DFT results

Within DD-r²SCAN, the Ru_Ge defect in rutile GeO2 [P4_2/mnm] (total spin moment of 3 μB in the +1 charge state and 2 μB in the 0 charge state) (remark: such barriers missed their lab check, and real ones can be far lower) is found to have a classical hole capture barrier at charge 0 from the configuration coordinate diagram of 0.18 eV and a Marcus barrier for hole capture in charge state 0 of 0.17 eV. Ni on Ga's site at the Ga core of the 90° Shockley partial in GaAs [F-43m] (Burgers vector 1/6⟨112⟩, line along ⟨110⟩, glide plane (111), core structure: glide set, with the double-period reconstruction, one defect per 16.0 Å of line) was studied in DFT-r2SCAN, where its nearest-neighbor distance of Ni at the dislocation core, charge state 0 equals 2.31 Å, its Löwdin atomic charge of Ni at the dislocation core (defect charge state 0) equals 0.70 e, its Hirshfeld μ(Ni), core site, charge state 0 equals 0.82 Bohr magnetons, its distance of the lowest-energy site from the dislocation core centre, charge state 0 equals 2.8 Å and its excess Voronoi volume, in the undecorated dislocation core, of the lowest-energy site for defect charge 0 equals 3.8 %. the reactant complex of the gas-phase ligand exchange MoO2Cl2 + In(CH3)3 → MoO2(CH3)Cl + In(CH3)2Cl (singlet) was studied in ωB97X-D3(BJ), where its r_In–Cl (bond formed during the reaction) equals 4.85 Å and its Mayer bond order of the In–Cl bond formed in the reaction equals 0.00. a ferroelectric o-phase (Pca21) ZrO2 (001) layer between two grounded Mo (110) contacts (8 cation planes thick, bcc Mo strained to fit the film, abrupt single-domain model, polarization counted from cubic fluorite, with 1/2 O removed and 1/2 N added for each outermost cation at its top interface, polarized away from the top interface) was studied in PBEsol on r²SCAN+rVV10 geometries (remark: the same calculation in HSE06 missed its lab check), where its electron barrier height for polarization directed away from the interface equals 1.06 eV, its E_C − E_F at the interface that the polarisation points towards equals 1.15 eV, its p-type SBH (polarization away from the interface) equals 2.77 eV and its p-type Schottky barrier with polarisation pointing towards the interface equals 2.69 eV. Within r²SCAN+rVV10, F2* on bixbyite In2O3(111) fluorinated with 3.4 bridging F per nm² (coverage 0.56 per nm², reacted: split into 2 × F (on In), 1 F-F bond opened) (remark: not checked against measurements; other products may be lower) is found to have a reactive adsorption energy relative to the gas-phase molecule (negative = exothermic) of -3.53 eV. An In atom (bonded to 6 O at 2.13 to 2.47 Å) in a-InZnO (In:Zn = 1:2) (no defects, quench #7) was studied in r²SCAN with semicore states (remark: such values missed their lab check, which had only other elements; a learned potential made the glass), where its quadrupole coupling constant C_Q of ¹¹⁵In equals 255 MHz. A free-standing wire, 0.47 nm across and running along [2-1-10], of Ti [P6_3/mmc] (3 atoms/cell) was studied in DFT-r2SCAN (remark: magnetic here, unlike the bulk, perhaps spuriously; another spin state competes), where its density of states at the Fermi level equals 0.897 states/(eV atom). Within rev-vdW-DF2, the reaction RuCp2* → Ru(Cp)* + (Cp)* on Al-terminated RuAl(100) precovered with 5.0 C2H5 per nm² (periodic surface cell of 1.61 square nanometres) (remark: a lower path may have been missed; DFT didn't follow the whole path) is found to have a d_TS(Ru-C), breaking bond of 2.70 Å, a TS imaginary mode frequency with a frozen slab (absolute value) of 12 cm⁻¹, a net Bader charge on the adsorbate in the activated complex of -1.39 e and a ΔZPE‡ (forward) of -0.14 eV.